First-principles data

When Li2NbVS4 (P-6m2, no. 187) is calculated with r²SCAN, the minimum vanadium–sulfur bond distance d_min is 2.42 angstrom, the minimum niobium–sulfur bond distance d_min is 2.49 angstrom and the minimum lithium–sulfur bond distance d_min is 2.54 angstrom.